Calculated properties

Ta$_5$Hf$_3$ (#123) | LAK | density of electronic states g(E) within roughly 0.2 eV on either side of the Fermi level 1.327 states/eV per atom
HfCoGa$_2$ (#63) | DFT-PBEsol | density of electronic states g(E) within roughly 0.2 eV on either side of the Fermi level 0.448 states/eV per atom
Mg$_3$Y$_3$PtCu$_2$ (#189), pressure: 8 GPa | DFT (LDA) | density of electronic states g(E) within roughly 0.2 eV on either side of the Fermi level 0.930 states/eV per atom
Sc$_4$CoCu$_2$Ga (#166), ε$_{biax}$ = +2.4% in the (10$\bar{1}$0) plane, all other strains zero | DFT (r2SCAN) | density of electronic states g(E) within roughly 0.2 eV on either side of the Fermi level 0.608 states/eV per atom | ⟨σ$_∥$⟩ (tension positive) 4.926 GPa
RuAl$_3$ (#194) | HSE03 | density of electronic states g(E) within roughly 0.2 eV on either side of the Fermi level 0.221 states/eV per atom
Sc4Fe2O (I4/mmm), on the lattice of Sc4Ga2O | DFT-PBEsol | density of electronic states g(E) within roughly 0.2 eV on either side of the Fermi level 1.208 states/eV per atom | spin polarization near E$_F$ -50.35 % | largest single-site spin moment (m$_{max}$) 1.944 Bohr magnetons
Sc$_3$NiGa$_3$Ge$_2$ (#189) | hybrid DFT (HSE06) | density of electronic states g(E) within roughly 0.2 eV on either side of the Fermi level 0.394 states/eV per atom
OsSnPb (#46) | hybrid DFT (HSE06) | density of electronic states g(E) within roughly 0.2 eV on either side of the Fermi level 0.612 states/eV per atom
Pd$_4$Co$_3$Sn$_2$ (#12) | DFT (r2SCAN) | density of electronic states g(E) within roughly 0.2 eV on either side of the Fermi level 0.531 states/eV per atom | spin polarization near E$_F$ -45.01 % | largest single-site spin moment (m$_{max}$) 1.877 Bohr magnetons
Co$_4$Ni$_3$Pd (#187) | DFT-PBEsol | density of electronic states g(E) within roughly 0.2 eV on either side of the Fermi level 1.024 states/eV per atom | spin polarization near E$_F$ -69.78 % | largest single-site spin moment (m$_{max}$) 1.702 Bohr magnetons
Ti$_4$TaGe$_5$ (#123) | DFT-PBEsol | density of electronic states g(E) within roughly 0.2 eV on either side of the Fermi level 0.661 states/eV per atom
Ti$_2$Cu$_3$ (#129), +2.25% [100]/[001] shear strain | hybrid DFT (HSE06) | density of electronic states g(E) within roughly 0.2 eV on either side of the Fermi level 0.289 states/eV per atom | spin polarization near E$_F$ -1.02 % | largest single-site spin moment (m$_{max}$) 0.473 Bohr magnetons | energy relative to the unstrained structure 1.852 meV per atom | shear stress component 1.869 GPa
CoWAs$_2$ (#194) | DFT-PBEsol | density of electronic states g(E) within roughly 0.2 eV on either side of the Fermi level 0.507 states/eV per atom | Hill shear modulus 106.1 GPa | isotropic Young's modulus in the Voigt–Reuss–Hill (VRH) scheme 270.9 GPa | c$_{11}$ 293.8 GPa | c$_{12}$ 135.0 GPa | c$_{13}$ 153.8 GPa
HfGaS2 (R-3m) | DFT-PBEsol | density of electronic states g(E) within roughly 0.2 eV on either side of the Fermi level 0.423 states/eV per atom | average Fermi velocity 5.747 10⁵ m/s | Hill shear modulus 16.10 GPa | isotropic Young's modulus in the Voigt–Reuss–Hill (VRH) scheme 42.93 GPa | c$_{11}$ 104.6 GPa | c$_{12}$ 26.28 GPa
Hf2Nb2WC5 (R3m), +1.6% biaxial strain in the (0001) plane | DFT-PBEsol | density of electronic states g(E) within roughly 0.2 eV on either side of the Fermi level 0.274 states/eV per atom | energy relative to the unstrained structure 10.72 meV per atom | ⟨σ$_∥$⟩ (tension positive) 9.123 GPa
Zr$_4$NiGaN$_2$ (#187), with the lattice vectors of Ti$_4$NiGaN$_2$ | DFT (LDA) | density of electronic states g(E) within roughly 0.2 eV on either side of the Fermi level 0.553 states/eV per atom